Within r2SCAN, a nearest-neighbor Mg_Sc–V_O pair in C-type scandium(III) oxide (charge +1, on the Sc site with 6 O at 2.08 to 2.16 Å) (remark: such values missed their lab check, which had only other elements) is found to have an initial-state ΔEB(Sc 2p), defective minus perfect crystal, for a single atom 2.8 Å from the defect centre (lower signed value of 2 site types there) of 0.10 eV, an initial-state Sc 2p core-level binding energy shift relative to the pristine crystal for an atom 2.8 Å from the defect center (higher value of 2 inequivalent site types at that distance) of 0.22 eV, an initial-state ΔBE(Sc 2p) vs. defect-free crystal (single atom at r = 3.2 Å from defect center) of 0.21 eV, an initial-state ΔBE(Sc 2p) vs. defect-free crystal (single atom at r = 3.5 Å from defect center) of 0.17 eV, an initial-state ΔEB(Sc 2p), defective minus perfect crystal, for a single atom 3.6 Å from the defect centre (lower signed value of 2 site types there) of 0.15 eV and an initial-state Sc 2p core-level binding energy shift relative to the pristine crystal for an atom 3.6 Å from the defect center (higher value of 2 inequivalent site types at that distance) of 0.24 eV.